Carbon atoms inserted at random interstitial positions in nickel disilicide (Fm$\bar{3}$m, no. 225) (12.1 per 100 lattice sites) was studied in DFT (PBEsol) (remark: the lattice partly rebuilt itself on relaxing; a cell changed shape, which a film might not allow), where its theoretical density equals 4.62 g/cm^3 and its volumetric strain with respect to the ideal crystal with an equal number of sites (error bar of at least 0.5 percentage points) equals 9.4 %.
wurtzite AlN doped with 25% Cr on the cation sites (stress-free, one quasi-random Al36Cr12N48 cell) was studied in r2SCAN+rVV10, where its calculated density equals 3.694 g/cm^3.
solid Ga2(hmds)2(Me)2(NH2)2 (molecular crystal, space group P21/c, 2 formula units per primitive cell) was studied in rev-vdW-DF2, where its calculated density equals 1.312 g/cm^3 and its cell edge length parallel to the unique axis equals 16.274 Å.
polar o-ZrO$_{2}$ with 6.25% of the cations replaced by Ti ((001) film at +3% biaxial strain, one quasi-random Zr30Ti2O64 cell) was studied in r2SCAN+rVV10, where its calculated density equals 5.690 g/cm^3 and its effective polar phonon wavenumber equals 266 cm-1.
Within r2SCAN+rVV10, Gd-doped monoclinic HfO$_{2}$ (P21/c) with Gd on 6.25% of cation sites and charge-compensating vacancies on 1.56% of O sites (clamped to the polar phase's (111) plane at +1% biaxial strain, in its own lowest orientation, one quasi-random Hf30Gd2O63 cell) (remark: the monoclinic phase is strongly distorted) is found to have a calculated density of 9.720 g/cm^3 and an effective polar phonon wavenumber of 241 cm-1.
Within rev-vdW-DF2, solid Ca(C2H12B2N)2(dme) (C2H12B2N has SMILES [BH3-][N+]([BH3-])(C)C) (molecular crystal, space group P-1, 4 formula units per primitive cell) is found to have a calculated density of 0.990 g/cm^3.
Within DFT (PBEsol), hydrogen atoms inserted at random interstitial positions in elemental ruthenium (P6$_{3}$/mmc, no. 194) (12.0 per 100 lattice sites) is found to have a theoretical density of 12.5 g/cm^3 and a volumetric strain with respect to the ideal crystal with an equal number of sites (error bar of at least 0.5 percentage points) of 1.9 %.
cation-deficient wurtzite Al$_{0.83}$Sc$_{0.17}$N with 2.08% of cation sites vacant to compensate O on 6.25% of anion sites (stress-free, one quasi-random Al39Sc8N45O3 cell) was studied in r2SCAN+rVV10, where its calculated density equals 3.314 g/cm^3, its effective polar phonon frequency normal to the c axis equals 640 cm-1 and its effective polar phonon frequency along c equals 500 cm-1.
Within DFT (PBEsol), a random distribution of Si on the Mo sublattice of dimolybdenum nitride (I4$_{1}$/amd, no. 141) (3.1 per 100 lattice sites, or 5% of the Mo sites) (remark: the perfect host distorts too; even the perfect host changes shape in PBEsol, so it may not keep this structure) is found to have a theoretical density of 9.39 g/cm^3 and a volumetric strain with respect to the ideal crystal with an equal number of sites (error bar of at least 0.5 percentage points) of -1.0 %.
Within DFT (PBEsol), a random distribution of Nb on the Si sublattice of niobium disilicide (P6$_{2}$22, no. 180) (3.2 per 100 lattice sites, or 5% of the Si sites) is found to have a theoretical density of 5.85 g/cm^3 and a volumetric strain with respect to the ideal crystal with an equal number of sites (error bar of at least 0.5 percentage points) of 1.7 %.
Within r2SCAN+rVV10, Hf$_{0.5}$Zr$_{0.5}$O$_{2}$:La,Ge (P21/c monoclinic), La on 12.5% and Ge on 6.25% of cation sites, compensating vacancies on 3.12% of O sites (stress-free, one quasi-random Hf13Zr13La4Ge2O62 cell) is found to have a calculated density of 7.622 g/cm^3 and an effective polar phonon wavenumber of 316 cm-1.
Within r2SCAN+rVV10, (B, Gd)-codoped w-AlN with B on 4.17% and Gd on 4.17% of cation sites (stress-free, one quasi-random Al44B2Gd2N48 cell) is found to have a calculated density of 3.635 g/cm^3, an effective polar phonon frequency normal to the c axis of 640 cm-1 and an effective polar phonon frequency along c of 600 cm-1.
Within r2SCAN+rVV10, Y-substituted polar orthorhombic ZrO$_{2}$ with Y on 6.25% of cation sites and 1.56% of the O sites vacant to compensate it ((111) film at +1% biaxial strain, one quasi-random Zr30Y2O63 cell) is found to have a calculated density of 5.877 g/cm^3 and an effective polar phonon wavenumber of 286 cm-1.
solid Ga2(OtBu)6 (molecular crystal, space group P-1, 1 formula unit per primitive cell, hypothetical packing copied from the In analogue, an ordered model of a disordered crystal) was studied in rev-vdW-DF2, where its calculated density equals 1.292 g/cm^3 and its lowest optic mode frequency at the Brillouin-zone centre equals 39 cm-1.
Sb-substituted polar orthorhombic ZrO$_{2}$ with Sb on 18.8% of cation sites and 4.69% of the O sites vacant to compensate it (stress-free, one quasi-random Zr26Sb6O61 cell) was studied in r2SCAN+rVV10, where its calculated density equals 6.042 g/cm^3 and its effective polar phonon wavenumber equals 289 cm-1.
Within r2SCAN+rVV10, tetragonal (P42/nmc) HfO2 with Lu on 12.5% of the cation sites and compensating vacancies on 3.12% of the O sites (stress-free, one quasi-random Hf28Lu4O62 cell) (remark: the tetragonal cell is distorted, and is tetragonal only on average) is found to have a calculated density of 10.502 g/cm^3 and an effective polar phonon wavenumber of 218 cm-1.